DFT results

crystal; symmetry; theory; remark; E_mix (ref. ZrSnSSe3 and ZrTiSSe3, both Cm) [meV per atom]
triclinic Zr2TiSnS2Se6; P1, No. 1; r²SCAN+D3(BJ); doubtful: it includes the strain energy of another functional's geometry; 9.346